compound; space group; method; compression modulus [GPa]
monoclinic Nb4Co3Ni3Al2; Pm; MACE-MPA-0 (machine-learned potential); 188
rhombohedral CoNi2Al4; R-3m; MACE-MPA-0 (machine-learned potential); 148
cubic LaU3As4; Pm-3m; DFT (PBEsol); 91
tetragonal Lu3Ru2Ni; P4/mmm; DFT (PBEsol); 128